DFT-r2SCAN run on NbWSe4 (space group P-6m2, hexagonal), vanadium atom occupying a tungsten lattice site, substitution level 1/4 (remark: doubtful: it includes the strain energy of another functional's geometry) finished: energy of substitution = -0.34 eV
DFT-PBEsol run on AuAlGa (space group F-43m), (110) surface, 6.4 Å film finished: surface formation energy = 1.11 J/m²